{"formula": "Ta (tantalum metal)", "sg": "P42/mnm", "case": "H–vacancy complex, the lowest of the inequivalent Ta sites, H next to 4 Ta", "xc": "r2SCAN", "binding energy of interstitial H to the vacancy (positive if they attract, without zero-point energy) [eV]": 0.23, "binding energy of interstitial H to the vacancy (positive if they attract, with zero-point energy) [eV]": 0.29}